Simulation summary

r2SCAN predicts that YPo (space group Fm-3m) has a calculated bandgap of 0.00 eV.